According to r2SCAN, Pd on Hf's site in HfO2 in Pca21 (remark: this charge state isn't settled) has a net atomic charge of Pd from Bader analysis, defect charge state -2 of 1.08 e.